Calculated properties

* the reaction Pt(CH3)2(CO)2(g) + SiH4(g) → PtSi(s) + 2 CO(g) + 2 H2(g) + 2 CH3(g): ωB97M(2) with measured sublimation enthalpies and rev-vdW-DF2's formation energy of the solid (remark: the same calculation in ωB97M-V missed its lab check) reaction enthalpy at 298 K 1.86 eV
* Al(dmap)(CH3) adsorbed on Al/Ni-terminated NiAl(110), dmap: 1-dimethylamino-2-propoxide: r²SCAN+rVV10//rev-vdW-DF2 (remark: the same calculation in rev-vdW-DF2 missed its lab check) formation energy (against Al(s), CH4(g), H2O(g), NH3(g) and H2(g)) 2.23 eV
* TaHF2⁺ + H + 2e⁻ channel in electron ionization of gaseous TaH2F2: r²SCAN-D4//ωB97X-D3(BJ) (remark: not checked against measurements) thermochemical threshold energy at 0 K 11.10 eV
* a free-standing (110) film of 6 cation layers cut from polar orthorhombic (Pca21) HfO2, polar axis c, bare: PBEsol on r²SCAN+rVV10 geometries (remark: not checked against measurements) surface energy (mean of both faces) 1.7 J/m2, energy relative to the bulk monoclinic (P21/c) phase 691.9 meV per cation, energy of the crystal that it was cut from relative to the bulk monoclinic (P21/c) phase 60.0 meV per cation, magnitude of the difference between its faces' vacuum levels 0.00 eV
* gas-phase reaction [BeCl2]2 → 2 BeCl2: ωB97M(2)//PBE0-D3(BJ) (remark: not checked against measurements) dissociation enthalpy at 298 K 102.4 kJ/mol
* solid Ni(C12H28NP2STe)2 (C12H28NP2STe has SMILES CC(C)P(=S)(N=P([Te-])(C(C)C)C(C)C)C(C)C), molecular solid, P-1, 1 f.u. per primitive cell: rev-vdW-DF2 density 1.681 g/cm³, lowest optical phonon wavenumber at Γ 39 cm-1
* an interstitial O2 molecule in amorphous In-Ga-Zn oxide (In:Ga:Zn = 5:1:3), at a site beside a void where it rests at charge -1 as a superoxide ion, with O bonded to In at 2.46 Å, and O bonded to Zn at 2.09 Å, Zn at 2.16 Å, Fermi level at the conduction band minimum, against O2 gas: HISS (remark: a learned potential made the glass; not checked against measurements, and a related check on crystals missed; without dispersion; one site in one model) formation energy (charge -1) -0.07 eV, formation energy (charge -2) -0.63 eV
* clean GaAs (110), reaction Si (adatom) + Ga (top layer) → Si (top layer) + Ga (adatom) (incorporation of an adatom), slab model with a 1.35 nm² lateral cell: r²SCAN+rVV10 (remark: not checked against measurements) incorporation energy (negative if favourable) -0.80 eV
* C on O's site with added H near the interface of amorphous SiO2 on amorphous InGaZnO4 (model 2), 1.7 Å into the amorphous SiO2 from interface 1: HISS (remark: one site in one model; the passivant doesn't stay bonded at the defect; its depth differs with its charge; not checked against measurements) binding energy (positive if bound) relative to a free H atom (charge +2 before and after) 3.51 eV
* Rh in Fm-3m, suspended (111)-oriented film, 0.66 nm in thickness,, 3 atomic planes, ordered array of 8 Cl adatoms per nm² on the upper surface: PBEsol on rescaled r²SCAN geometries (remark: this method missed its lab check on elements' work functions) work function (mean of the top and bottom faces) 5.12 eV
* dissociation of adsorbed Al(C2H5)Cl2 into Al(C2H5)Cl* and Cl* on Al-terminated θ-CuAl2(001): optB88-vdW//rev-vdW-DF2 (remark: the same calculation in rev-vdW-DF2 missed its lab check) activation barrier from the adsorbed reactant 0.26 eV, energy of the transition state relative to the gas-phase reactant -1.51 eV
* trigonal YOF, Zn_i, chemical potentials referenced to the elemental phases: r²SCAN with HSE06 band edges (remark: a lower state may be missing; not checked against measurements) formation energy with Fermi level in mid gap 2.98 eV, most stable charge with Fermi level in mid gap 2 e
* elementary step *SiOC(CF3)(CHC(CF3)(O)) → *hfac + *Si over Ir(111), hfac: hexafluoroacetylacetonate: harmonic transition-state theory on optB88-vdW//rev-vdW-DF2 (remark: the same calculation in rev-vdW-DF2 missed its lab check on barriers) log10 of the forward rate constant in s⁻¹ (200 °C) 6.5, log10 of the forward rate constant in s⁻¹ (300 °C) 7.7, log10 of the forward rate constant in s⁻¹ (400 °C) 8.5, log10 of the backward rate constant in s⁻¹ (300 °C, per site at unit coverages) 10.6
* (2×1) Si(100) with H on every dimer atom, one each, etch step (*O)2(*SiH)SiH + H2O2(g) → (*O)2SiH(OH) + *SiH(OH) (H2O2 breaking the Si-Si dimer bond; O inserted in two of its back bonds), periodic surface cell, 1.18 nm² in area: HSE06-D3(BJ)//r²SCAN+rVV10 with a ωB97M-V cluster correction (remark: not checked against measurements) adsorption energy before reaction (negative if bound) -0.32 eV, reaction energy (from the separated reactants to the product) -6.12 eV
* gas-phase reaction C3F6⁻ → CF3CCF2 + F⁻, parent molecule: hexafluoropropene: ωB97M-V//ωB97X-D3(BJ) (remark: not checked against measurements) dissociation energy at 0 K 2.12 eV
* gaseous HfCl3(NSi2H6)⁻, doublet, anion of: trichloro(disilylamido)hafnium: ωB97X-D3(BJ) Hirshfeld charge on the Hf atom 0.42 e, least positive Hirshfeld charge on one Cl atom -0.34 e, most positive Hirshfeld charge on one Cl atom -0.30 e, Hirshfeld charge on the disilylamido ligand -0.49 e, Hirshfeld spin population on the Hf atom 0.82, lowest Hirshfeld spin population on one Cl atom 0.03